Computed values

- Pt$_{8}$Al$_{2}$Si (C2/m): r²SCAN mean atoms-in-molecules (AIM) basin volume for Pt 18.8 Å^3, mean atoms-in-molecules (AIM) basin volume for Al 4.6 Å^3, mean atoms-in-molecules (AIM) basin volume for Si 6.8 Å^3
- FeAlO(PO$_{4}$) (P2$_{1}$/c): r2SCAN+U mean atoms-in-molecules (AIM) basin volume for Fe 11.0 Å^3, mean atoms-in-molecules (AIM) basin volume for Al 3.5 Å^3, mean atoms-in-molecules (AIM) basin volume for P 2.7 Å^3, mean atoms-in-molecules (AIM) basin volume for O 16.2 Å^3
- Sc5Fe2Au (I4/mcm): r²SCAN mean atoms-in-molecules (AIM) basin volume for Sc 13.2 Å^3, mean atoms-in-molecules (AIM) basin volume for Fe 26.5 Å^3, mean atoms-in-molecules (AIM) basin volume for Au 39.7 Å^3
- La$_{4}$PtGa$_{12}$ (Im$\bar{3}$m): r²SCAN mean atoms-in-molecules (AIM) basin volume for La 21.7 Å^3, mean atoms-in-molecules (AIM) basin volume for Pt 25.7 Å^3, mean atoms-in-molecules (AIM) basin volume for Ga 19.8 Å^3